First-principles data

Within rev-vdW-DF2, SiCl4 adsorbed on Si-terminated tetragonal MoSi2(112) precovered with 8.1 CO per nm² (cell cross-section 1.24 nm^2) (remark: the surface itself rearranges; the layer rearranges into a lower form than its reference; an adsorbed state may be short-lived; the layer has a lower arrangement that the search missed; may include a further rebuilding of the surface) is found to have a longest Cl-Si bond length within the adsorbate of 2.05 Å.
SiHCl3 on Ni/Si-terminated NiSi(111) with 8.6 preadsorbed CO per nm² (cell cross-section 1.16 nm^2) was studied in rev-vdW-DF2 (remark: the surface itself rearranges), where its longest Cl-Si bond length within the adsorbate equals 2.07 Å and its Si-H bond length within the adsorbate equals 1.47 Å.
Within rev-vdW-DF2, SiHCl3* on Si-terminated C54-TiSi2(111) with 1.7 preadsorbed C6H6* per nm² (cell cross-section 1.82 nm^2) (remark: an adsorbed state may be short-lived) is found to have a longest Cl-Si bond length within the adsorbate of 2.06 Å and a Si-H bond length within the adsorbate of 1.48 Å.